Calculated properties

one-shot HSE06 on r2SCAN+rVV10 orbitals and geometries predicts that a slab model of the orthorhombic Pca21 Hf0.5Zr0.5O2 (101) surface (free-standing, 8 cation layers) (c-axis polarization, plane-by-plane Hf/Zr alternation, 1×2 surface supercell, 1 extra O²⁻ on the positive surface and as many missing from the negative surface per 74 Å²) (remark: not checked against measurements; the k-mesh can miss a band edge) has an electron affinity E_vac − EC (bulk EC, surface with positive bound polarization charge) of 2.11 eV and an electron affinity from the bulk CBM at the negative polar surface of 1.42 eV. r2SCAN+rVV10 gives a free-standing (110) film of 4 cation layers cut from rutile (P42/mnm) GeO2 (2×1 cell, with 2 HF taken up on each face per 36 Å² cell) (remark: not checked against measurements; sensitive to the arrangement of H; the k-mesh can miss a band edge) an average bulk-based EA of the two surfaces of 5.69 eV. one-shot HSE06 on r2SCAN+rVV10 orbitals and geometries gives a slab model of the orthorhombic Pca21 ZrO2 (011) surface (free-standing, 8 cation layers) (polar axis ∥ c, 1 (3 O → 2 N)/38 Å² per face) (remark: not checked against measurements; the k-mesh can miss a band edge) a χ (P⁺ surface) of 2.06 eV. one-shot HSE06 on r2SCAN+rVV10 orbitals and geometries gives free-standing TiO2(110) (α-PbO2-type parent phase, Pbcn, No. 60, thickness of 4 cation layers) (indexed with a = 4.5 Å, b = 5.5 Å, c = 4.9 Å, coverage of 2 H2O per 35 Å² on each surface) (remark: not checked against measurements; sensitive to the arrangement of H; one-shot gaps come out too wide in this compound; the k-mesh can miss a band edge) an E_vac − E_CBM averaged over both faces of 3.83 eV and a calculated band gap Eg (counting any surface states) of 4.81 eV. one-shot HSE06 on r2SCAN+rVV10 orbitals and geometries gives an isolated slab of 6 cation layers cleaved from bulk Fm-3m fluorite CeO2 parallel to (100) (1 O replaced by 2 F apiece on each surface per 29 Å² cell) (remark: not checked against measurements; one-shot gaps come out too wide in this compound; the k-mesh can miss a band edge) an average bulk-based EA of the two surfaces of 4.08 eV. one-shot HSE06 on r2SCAN+rVV10 orbitals and geometries gives a free-standing (111) film of 2 cation layers cut from polar orthorhombic (Pca21) HfO2 (polar axis c, 1×2 cell, with 1 × (O²⁻ added on the positive face and O²⁻ taken off on the negative face) per 90 Å² cell, faces named by its polarization as cut) (remark: not checked against measurements; the film left that phase as it relaxed, and what it became depends on the search; the k-mesh can miss a band edge) an EA of the negatively polarized surface of 1.97 eV. r2SCAN+rVV10 gives a free-standing (010) film of 9 cation layers cut from θ (C2/m) Al2O3 (indexed on a 11.8 × 2.9 × 5.6 Å cell, bare) (remark: not checked against measurements; the k-mesh can miss a band edge) an average bulk-based EA of the two surfaces of 2.95 eV. one-shot HSE06 on r2SCAN+rVV10 orbitals and geometries gives a free-standing (101) film of 6 cation layers cut from anatase (I41/amd) TiO2 (2×1 cell, bare, doped with 2 Sc for Ti and 1 O vacancy per 39 Å² cell, dopants in the middle layers) (remark: not checked against measurements; one-shot gaps come out too wide in this compound; the k-mesh can miss a band edge) an electron affinity (EA) at the higher-vacuum-level face of 4.14 eV, an E_vac − E_CBM on the side where the vacuum level is lower of 3.87 eV and a calculated band gap Eg (counting any surface states) of 4.32 eV.